FrKScAgCl6 (space group F-43m) / HSE06 (remark: doubtful: the cell and its end members may not have kept one structure) / energy of mixing from Fr2ScAgCl6 and K2ScAgCl6 in the Fm-3m structure 2.598 meV/atom